formula; space group; system; method; avg. 1NN radial relaxation around the defect (+ outward, − inward) [Å]; largest displacement magnitude among host-lattice atoms [Å]
Zr4Co7Si6; Im-3m; neutral Zr vacancy, 34-atom cell; DFT-r2SCAN; -0.079; 0.154